We ran ωB97M-V//r²SCAN+rVV10 on an inhibitor layer of imidazole (bound by imidazole → imidazole*) on amorphous SiO2 with 4.1 OH per nm² (1.45 nm² cell) (remark: r2SCAN+rVV10 missed its lab check on layers' densities and losses; one patch of a glass that a learned potential made; the slab has a lower form; this layer may not form) and found that its number of molecules per unit area at saturation (until sites run out or further molecules gain over 0.5 eV less than the first) is 4.8 molecules per nm².